α-cristobalite SiO2(101) with 4.9 single silanols per nm², band of the O-H stretch of weakly hydrogen-bonded OH bonded to Si (the lower in wavenumber of 2 such; 3 modes per cell) at the reacting site before the step O-H* + Si(nPr)(OMe)3 → O-Si(OMe)3* + C3H8, 1.6 nm² cell | r2SCAN+rVV10 (remark: such values missed their lab check in r2SCAN+rVV10; rough for a hydrogen-bonded group) | anharmonic wavenumber estimated from a Morse potential: 3499 1/cm
amorphous InGaZnO₄ slab bearing 6.9 OH per square nanometer of surface, band of the O-H stretch of hydrogen-bonded OH bonded to Ga (one mode per cell) at the reacting site before the step O-HfCl3* + H2O → O-HfCl2(OH)* + HCl (earlier: HfCl4 binds at O-H and loses Cl as HCl), 1.2 nm² per periodic cell | r2SCAN+rVV10 (remark: such values missed their lab check in r2SCAN+rVV10; one small patch, and a learned potential made the glass; other bonds also changed, which the equation doesn't show; rough for a hydrogen-bonded group) | anharmonic wavenumber estimated from a Morse potential: 3448 1/cm
(0001) face of beta-Si₃N₄ carrying 6.0 OH sites and 6.0 NH sites per nm², band of the N-H stretch of hydrogen-bonded NH bonded to two Si (one mode per cell) at the reacting site after the step O-H* + Hf(NMe2)4 → O-Hf(NMe2)3* + HNMe2, 1.5 nm² per periodic cell | r2SCAN+rVV10 (remark: such values missed their lab check in r2SCAN+rVV10; the product may have lower forms; rough for a hydrogen-bonded group) | anharmonic wavenumber estimated from a Morse potential: 3362 1/cm
hydroxylated (1̄11) surface of monoclinic HfO₂ with 2.3 terminal OH/nm² and 2.3 bridging OH/nm², band of the O-H stretch of weakly hydrogen-bonded OH bonded to Al and Hf (one mode per cell) at the reacting site after the step O-H* + AlEt3 → O-AlEt2* + C2H6, 1.3 nm² per periodic cell | r2SCAN+rVV10 (remark: such values missed their lab check in r2SCAN+rVV10; the product may have lower forms; rough for a hydrogen-bonded group) | anharmonic wavenumber estimated from a Morse potential: 3522 1/cm
hydroxyl-covered (0001) face of alpha-Al₂O₃ with 15.3 bridged OH groups/nm², band of the O-H stretch of hydrogen-bonded OH bonded to two Al (the lower in wavenumber of 2 such; one mode per cell) at the reacting site after the step O-SiMe3* + ZnEt2 → O-ZnEt* + SiMe3Et (earlier: SiMe3(NMe2) binds at O-H and loses NMe2 as HNMe2), 1.4 nm² per periodic cell | r2SCAN+rVV10 (remark: such values missed their lab check in r2SCAN+rVV10; the product may have lower forms; rough for a hydrogen-bonded group) | anharmonic wavenumber estimated from a Morse potential: 3277 1/cm
Ge(100)-(2×1), with one SH and one H on each dimer, and every SH on the same side of the row, band of the S-H stretch of weakly hydrogen-bonded SH bonded to Ge (2 modes per cell) at the reacting site before the step S-H* + MoO2Cl2 → S-MoO2Cl* + HCl, 1.3 nm² cell | r2SCAN+rVV10 (remark: rough for a hydrogen-bonded group) | anharmonic wavenumber estimated from a Morse potential: 2484 1/cm